At the PBE level, Al1 O6 Y3 (Cm) shows an Al-site bond length averaged over the 7 nearest neighbours of 2.416 angstrom.
At the PBE level, Al1 La2 Lu1 O6 (Pm) shows an Al-site bond length averaged over the 7 nearest neighbours of 2.280 angstrom.